Calculated properties

According to DFT (PBEsol), a single Ti adatom at a close-packed step on vicinal Pt(100) (remark: the same calculation in r2SCAN+rVV10 missed its lab check on metal adatoms; the adatom is metastable, as it's lower once it enters or rearranges the surface) has an E_ads at the step foot (vs. free atom, negative = bound) of -8.627 eV.
At the r²SCAN+rVV10 level, a single Mg adatom at a B step (with a triangular microfacet) of Au(111) (remark: this method missed its lab check on metal adatoms) shows an E_ads at the step foot (vs. free atom, negative = bound) of -3.070 eV.
According to RPBE, a single Mn atom adsorbed at an A-type, square-microfaceted step of Rh(111) (remark: the same calculation in r2SCAN+rVV10 missed its lab check on metal adatoms) has an E_ads at the step foot (vs. free atom, negative = bound) of -3.879 eV.
At the RPBE level, a single Cr adatom at a close-packed step on vicinal Ni(100) (remark: the same calculation in r2SCAN+rVV10 missed its lab check on metal adatoms) shows an E_ads at the step foot (vs. free atom, negative = bound) of -3.034 eV.